DFT results

[r2SCAN50] cubic cadmium peroxide (space group Pa-3, cubic): calculated E_g (direct) = 6.718 eV
[HSE03+SOC] monoclinic Cu2CdGeSeTe3 (space group Cm, monoclinic): calculated E_g (direct) = 0.371 eV